Calculated properties

* amorphous SiO2 with 4.1 OH per 100 Å² of surface, reaction MoOF4 → MoOF3* + F* at a full inhibitor layer of acetic acid (bound by AcOH + OH* → C2H3O2* + H2O; 3.4 per nm²), less one molecule per cell,, at a gas pressure of 10 Pa, in a 1.45 nm² simulation cell: transition-state theory on ωB97M-V//r2SCAN+rVV10 (remark: not checked against measurements; one patch of a glass that a learned potential made; the product can fall back, so it assumes a further step that takes 1 s; the slab has a lower form; with estimated vibrations) log10 of the net turnover frequency in s⁻¹ at 250 °C, neglecting competing reactions -15.4, log10 of the net turnover frequency in s⁻¹ at 400 °C, neglecting competing reactions -15.1, log10 of the net turnover frequency in s⁻¹ at 550 °C, neglecting competing reactions -14.9
* amorphous InGaZnO4, O atom (bonded to 3 In; 2.93 Å from the defect) at an O vacancy holding one H (charge -1; as H on metal; the missing O was bonded to 1 In, 1 Ga and 1 Zn; nearest metals Ga at 1.4 Å, In at 1.7 Å, Zn at 2.2 Å, Zn at 3.3 Å and In at 3.5 Å): HSE06 on r2SCAN geometries (remark: such values missed their lab check; a learned potential made the glass; metals trap two of the electrons, and in HSE06 such forms are almost never as stable as charge +1) C_Q(¹⁷O) 6.89 MHz